Calculated properties

When CuSiSO2 (space group Pmc2_1) is calculated with TM, the theoretical Eg is 0.00 eV.